{"formula": "Pt2Ni2SiGe3", "sg": "Pm, #6", "case": "-0.5% strain applied along the [001] axis", "xc": "DFT-PBE", "density of states N(E) averaged over approximately E_F ± 0.2 eV [states/eV per atom]": 0.389, "energy difference ΔE with respect to the unstrained lattice [meV atom⁻¹]": 0.099, "uniaxial stress σ (positive in tension) [GPa]": -0.637}